DFT results

LAK on r²SCAN geometries predicts that InAs:Mn (F-43m, N_Mn = 5.6×10²⁰ cm⁻³, 3.12% of In sites) (periodic doping, neutral charge state, lattice vectors held at pristine r2SCAN+rVV10 values, SOC off) (remark: not checked against measurements) has a Mn character of the CBM of 0.7 % and a minority-minus-majority spin splitting of the conduction band minimum (CBM) of 0.016 eV.